| crystal | symmetry | case | functional | remark | result | observed |
|---|---|---|---|---|---|---|
| lanthanum palladium copper oxide (La₂PdCuO₆) | - | (11-20) film, about 8 Å thick, with Se for the outermost O | HSE06 | doubtful: a missing or small moment may come from starting with too little spin, or none | DOS near EF (about ±0.2 eV) 0.134 states/eV per atom | - |
| Mn-Fe-Pt-Ni compound MnFe₄PtNi₄ | P4mm, no. 99 | (110)-oriented surface, 3.6 Å film | GGA-PBEsol | - | work function 4.78 eV | - |
| Ag-In compound Ag₄In | I4/m, no. 87 | silver-site lithium (Li_Ag), 25% Li | TPSS | - | DOS near EF (about ±0.4 eV) 0.274 states/eV per atom | - |
| Pb8Se3S3Te2 | F222 | - | EV93 | doubtful | average electron effective mass 0.20 m_e | - |
| RuIr | Cm | - | GGA-PBEsol | - | DOS near EF (about ±0.4 eV) 0.930 states/eV per atom | - |
| perovskite AlTi₃C | - | carbon-site bromine (Br_C), 14.3% Br | r²SCAN | - | DOS near EF (about ±0.4 eV) 0.794 states/eV per atom | - |
| Sr2Pd4P3 | I-4m2 | Te substituting for P (4-fold site), 1 in 15 | MACE-MPA-0 (machine-learned potential) | - | substitution energy 0.44 eV | - |
| Ta-Nb-V-W compound TaNbVW | - | (110) film, about 11 Å thick | rev-vdW-DF2 | - | DOS near EF (about ±0.2 eV) 1.186 states/eV per atom | - |
| ordered HfS₀.₅Se₁.₅ | Pmn2₁, no. 31 | sheet, 1 layer | HISS | - | average electron effective mass 0.35 m_e | - |
| Hg₂CdSeTe₂ | Imm2, no. 44 | - | GGA-PBEsol | - | softest optical mode frequency at q = 0 (negative if unstable) 18.54 cm^-1 | - |
| Sr3CuSn3 | P-1 | neutral H interstitial, 28-atom cell, from the pure elements | HSE06 | doubtful: it includes the strain energy of another functional's geometry | energy of formation 0.14 eV | - |
| CdHg3Se4 | Pmn21 | - | GGA-PBEsol | - | heat of formation -0.28 eV/atom | - |
| Rh₆MgSiAs₃ | P6̄m2, no. 187 | magnesium-site cadmium (Cd_Mg), 16.7% Cd | r²SCAN | - | a-axis length 7.221 Å; unit-cell parameter c 3.619 Å; average of the 12 shortest interatomic distances from the doping site 3.023 Å; volumetric strain based on volume per atom 0.178 % | - |
| Zr₃SiN | Cmcm, no. 63 | silicon-site indium (In_Si), 1 in 6 | SevenNet-l3i5 (machine-learned potential) | - | substitution energy 1.76 eV | - |
| Co-Ni compound Co₃Ni | P6₃/mmc, no. 194 | neutral missing cobalt atom (v_Co), 24-atom cell, Co-rich | vdW-DF-cx | doubtful: it includes the strain energy of another functional's geometry | energy of formation 2.47 eV | - |
| tantalum cobalt silicide (TaCoSi) | F4̄3m, no. 216 | tantalum-site molybdenum (Mo_Ta), 1 in 8 | LDA | doubtful: it includes the strain energy of another functional's geometry | substitution energy 1.43 eV | - |
| Ba2Pd4SbBi3 | C222 | - | AM05 | - | DOS near EF (about ±0.4 eV) 0.512 states/eV per atom | - |
| H₄MnO₂Cl₂ | C2/m, no. 12 | - | rev-vdW-DF2 | not the ground state | heat of formation -1.10 eV/atom | formation enthalpy = -261 kcal/mol, or -1.258 eV/atom (298 K) |
| manganese iron germanide (MnFeGe) | Pnma, no. 62 | germanium-site silicon (Si_Ge), 25% Si | GGA-PBEsol | - | DOS near EF (about ±0.4 eV) 0.602 states/eV per atom; DOS spin polarization near EF -42.15 %; total magnetic moment per cell 19.23 μ_B; maximum site-projected spin moment 2.925 μ_B | - |
| NbW2Mo | Fm-3m | (110) surface, 9.0 Å film | r2SCAN+SOC | doubtful: it includes the strain energy of another functional's geometry | surface energy σ 3.12 J/m^2 | - |
| indium tantalum oxide (InTaO₃) | C2/m, no. 12 | (010)-oriented surface, 8.3 Å film | LDA | - | VBM depth below vacuum 4.75 eV | - |
| BaPtGa | P4/nmm | - | r2SCAN+SOC | - | calculated electronic band gap 0.00 eV | - |
| Ba-Ag-Pd-Zn compound Ba₂Ag₃PdZn₄ | C222, no. 21 | - | SevenNet-0 (machine-learned potential) | doubtful: it relaxed to a cell whose proportions differ from the given one's by over 8% | heat of formation -0.33 eV/atom | - |
| TiTa₂Si₃C₆ | P3m1, no. 156 | carbon-site nitrogen (N_C) (site 5 of 6), 1 in 18 | r²SCAN | - | a-axis length 3.197 Å; unit-cell parameter c 16.27 Å; average of the 4 shortest interatomic distances from the doping site 1.983 Å; volumetric strain based on volume per atom -0.512 % | - |